formula  space group  system  functional  ionization potential [eV]
PdSeO3  -  sheet  BLYP  4.64
ZrNbNO3  P21  (100) surface, 5.0 Å film  WC  6.70
lithium azide (LiN$_{3}$)  No. 12  (010) surface plane, d$_{slab}$ = 11.5 Å  DFT-r2SCAN  6.04
InP  -  (100) thin film, ≈14 Å thick, P → N substitution at the outermost P sites  DFT-r2SCAN  5.02